P at the Σ9 (221)[1-10] symmetric tilt grain boundary in fcc Ir, one solute atom per 0.89 nm² by r²SCAN (remark: not checked against measurements) → surface binding energy of the solute relative to a substitutional site in bulk Ir, negative for binding, at the most stable site on either fracture surface -3.65 eV